DFT results

When NiIr2Zn5 in I4/mmm is calculated with DFT-r2SCAN, the site moments (Ni) is 0.24 μB.
We ran r²SCAN+U on VP4O12 in C2/c and found that its volume is 12.8 Å³ per atom.
When CrSbS3 in Pnma is calculated with r²SCAN+rVV10, the net magnetic moment is 0.60 μB per atom.
We ran DFT-r2SCAN on Ni3Zn2As in R-3m and found that its reflectance (450 nm) is 48 %, its reflectance (550 nm) is 54 %, its reflectance (633 nm) is 58 % and its reflectance (650 nm) is 59 %.
We ran DFT-r2SCAN on NaTiSbO5 in C2/c and found that its electrons per atom (filled shells, Ti 3d) is 2.0, its band centre from the valence band top (filled shells, Ti 3d) is -2.68 eV, its electrons per atom (filled shells, Sb 5s) is 0.6, its band centre from the valence band top (filled shells, Sb 5s) is -7.74 eV, its electrons per atom (filled shells, Sb 5p) is 1.0 and its band centre from the valence band top (filled shells, Sb 5p) is -4.42 eV.
We ran DFT-r2SCAN on Y2Pd2In in Immm and found that its states at the Fermi level per eV per atom of its element (Y 4d) is 0.64, its states at the Fermi level per eV per atom of its element (Pd 4d) is 0.25, its states at the Fermi level per eV per atom of its element (In 5s) is 0.030 and its states at the Fermi level per eV per atom of its element (In 5p) is 0.79.
When C12H12BrIO2 in P-1 is calculated with r²SCAN+rVV10, the quadrupole coupling size (Br) is 553 MHz and the highest NQR line (Br) is 277 MHz.
When Hf4SnC2P in P-6m2 is calculated with DFT-r2SCAN, the unscreened plasma energy of free electrons is 3.29 eV, the least unscreened plasma energy over polarisations is 1.77 eV, the lowest plasmon is 19.22 eV, the plasmonic quality −ε1/ε2 at 633 nm is 0.04, the sunlight absorbed by an opaque piece is 47 % and the daylight through a 10 nm film is 25 %.
When Y2C2S in C2/c is calculated with DFT-r2SCAN, the volume is 17.2 Å³ per atom.
We ran r²SCAN+rVV10 on C12H26N8O10Pt in P-1 and found that its elastic constant (C24) is -0.2 GPa, its elastic constant (C25) is -1.2 GPa, its elastic constant (C26) is -4.2 GPa, its elastic constant (C34) is 3.3 GPa, its elastic constant (C35) is 1.8 GPa and its elastic constant (C36) is -0.1 GPa.
We ran DFT-r2SCAN on YMgScS4 in Imma and found that its mean Bader charge (Y) is 2.04 e, its mean Bader charge (Mg) is 1.69 e, its mean Bader charge (Sc) is 1.91 e and its mean Bader charge (S) is -1.41 e.
We ran DFT-HSE06 on Mg8ZnN6 in P63/mcm and found that its calculated band gap is 2.18 eV.